Simulation summary

| compound | system | method | remark | harmonic wavenumber [cm^-1] |
|---|---|---|---|---|
| amorphous SiO2 with 4.1 OH per nm² | band of the C-C stretch of CH bonded to two C (mixed with the bend of CH bonded to two C; the 2nd highest in wavenumber of 4 such; one mode per cell) at the reacting site after the step O-H* + SiPh(OMe)3 → O-SiPh(OMe)2* + MeOH, 1.5 nm² cell | rev-vdW-DF2 | such values missed their lab check in r2SCAN+rVV10; one small patch, and a learned potential made the glass; the product may have lower forms | 1334 |